First-principles data

SiO2 on 3C-SiC(001), mean line of the regular Si atoms inside the 3C-SiC in a stack by PBEsol on HSE06 geometries (remark: one small model of the interface; the frozen core made Si's shifts 12% too large in test molecules) => standard deviation over atoms of the initial-state Si 2p shift 0.05 eV
methyl-terminated amorphous SiO2 with residual OH (2.8 Si-CH3 and 1.4 OH per nm²), a model of SiOCH, reaction O-[C3H9Si]* + SiH2I2 → O-SiH2I* + [C3H9Si]I at a full inhibitor layer of (dimethylamino)trimethylsilane (bound by SiMe3(NMe2) + H* → SiC3H9* + C2H7N; 0.7 per nm²), 1.45 nm² cell by r²SCAN+rVV10 (remark: one patch of a glass that a learned potential made; the slab may have a lower form) => reacting Si-I distance at the transition state (shorter of two) 2.52 Å, reacting Si-I distance at the transition state (longer of two) 2.85 Å, reacting Si-O distance at the transition state (shorter of two) 1.91 Å, reacting Si-O distance at the transition state (longer of two) 2.23 Å
amorphous In-Ga-Zn-O (In:Ga:Zn = 10:1:1), In atom (bonded to 6 O at 2.07 to 2.33 Å), defect-free, quenched sample 1 by LAK on r²SCAN geometries (remark: such values missed their lab check, which had only other elements; a learned potential made the glass) => quadrupole coupling C_Q of ¹¹⁵In 152 MHz
the gas-phase oxidative addition Rh(acac)(cod) + SiH2Cl2 → RhH(SiHCl2)(acac)(cod), acac: acetylacetonate, cod: 1,5-cyclooctadiene by r²SCAN-D4//ωB97X-D3(BJ) (remark: the same calculation in ωB97M-V missed its lab check on activation energies) => activation enthalpy at 298 K (from separated reactants, singlet path) 1.5 kJ/mol
Pd5TlAs (P4/mmm), r2SCAN structure by LAK + Boltzmann transport with a constant mean free path (remark: not checked against measurements) => transverse orbital magnetoresistance Δρ/ρ (averaged over three axes, with field times mean free path at 100 T nm) 1.8 %, transverse orbital magnetoresistance Δρ/ρ (averaged over three axes, with field times mean free path at 1000 T nm) 46 %, longitudinal orbital magnetoresistance Δρ/ρ (averaged over three axes, with field times mean free path at 100 T nm) 0.38 %, longitudinal orbital magnetoresistance Δρ/ρ (averaged over three axes, with field times mean free path at 1000 T nm) 9.5 %
two-atom system of uncharged Ni and Te in free space, lowest electronic state found, the interaction energy over the bare nuclei's repulsion by scalar-relativistic r²SCAN (remark: not checked against measurements) => screening function (0.3 Å apart) 0.129, screening function (0.35 Å apart) 0.101, screening function (0.4 Å apart) 0.0807, screening function (0.45 Å apart) 0.0650, screening function (0.5 Å apart) 0.0514, screening function (0.6 Å apart) 0.0330
the gas-phase dissociation MoCl3(NCMe)2⁺ → MoCl2(NCMe)2⁺ + Cl, NCMe: acetonitrile by ωB97M-V//ωB97X-D3(BJ) (remark: not checked against measurements) => dissociation energy at 0 K 3.50 eV
cubic scandium sesquioxide (Ia-3), pair made of an O monovacancy and an O monovacancy, in its lowest form at each charge by r²SCAN (remark: not checked against measurements) => transition level above valence band (+1/0) 3.65 eV, pressure coefficient of the transition level's height above the valence band (+1/0) -4 meV/GPa, pressure coefficient of the transition level's depth below the conduction band (+1/0) 12 meV/GPa
the aqueous cleavage of the Ge-H bond of GeH(GeH3)2-H (a cluster model of germanium) by HF2⁻, 4 further explicit waters, etchant at 1 mol/L, direct path with no adduct by r²SCAN-D4/SMD//B3LYP-D4 (remark: this method missed its lab check; ωB97M-V's barriers for Ge and SiGe are far above those from measured etch rates) => Gibbs energy barrier at 25 °C (largest rise from the reactants or any minimum reached first) 123.3 kJ/mol, log10 of the Eyring rate per bond in s⁻¹ (25 °C, 1 mol/L of etchant) -8.8
clean W(110) surface, reaction MoCp2H2 → MoH(C5H5)2* + H* (MoCp2H2 = bis(cyclopentadienyl)dihydridomolybdenum) at a full inhibitor layer of (dimethylamino)trimethylsilane (bound by SiMe3(NMe2) → SiC5H14N* + ½ H2; 2.0 per nm²), less one molecule per cell,, 1.48 nm² cell, gas at 10 Pa by transition-state theory on r²SCAN+rVV10 (remark: not checked against measurements; assumes that the H is carried off; from a constrained structure, not a true saddle; with estimated vibrations) => log10 of the net rate per site in s⁻¹, ignoring competing reactions (150 °C) 4.2, log10 of the net rate per site in s⁻¹, ignoring competing reactions (250 °C) 4.2, log10 of the net rate per site in s⁻¹, ignoring competing reactions (350 °C) 4.1
unsupported 16-cation-layer slab model of the rutile (P42/mnm) TiO2 (001) surface, bare by r²SCAN+rVV10 (remark: not checked against measurements) => mean bond length of O bound to 2 cations (at the surface) 1.86 Å, mean Bader charge of O bound to 2 cations (at the surface) -1.13 e
amorphous Al2O3 with 7.2×10¹⁴ OH/cm², reaction [C5H9O2]* + Mo(CO)6 → [C5H9O2]Mo(CO)5* + CO at a full inhibitor layer of pivalic acid (bound by tBuCOOH + OH* → C5H9O2* + H2O; 3.6 per nm²), 1.11 nm² cell, gas at 10 Pa by transition-state theory on optB88-vdW//r²SCAN+rVV10 (remark: not checked against measurements; one patch of a glass that a learned potential made; the slab has a lower form; with estimated vibrations) => Arrhenius activation energy of the reaction from the adsorbed state (250 °C) 1.78 eV, log10 of the rate constant of the reaction from the adsorbed state in s⁻¹ (250 °C) -4.8, log10 of the reverse rate constant in s⁻¹ (250 °C) 8.9, log10 of the reaction probability per collision (250 °C) -17.6